Calculated properties

Calculations on orthorhombic distrontium silicide (gap: G0W0) with MPB, on r2SCAN with the gap of G0W0@r2SCAN (remark: the shortest wavelength that was tried) yield a min. wavelength for anomalous dispersion (negative β2) in a waveguide of 1474 nm.
Calculations on lutetium gallium garnet (Lu3Ga5O12) (Ia-3d) with G0W0@r2SCAN (with r2SCAN's spin-orbit coupling added) yield a computed min. direct gap (G0W0, incl. SOC) of 5.86 eV and a computed direct QP gap minus fundamental QP gap (G_0W_0, SOC included) of 0.00 eV.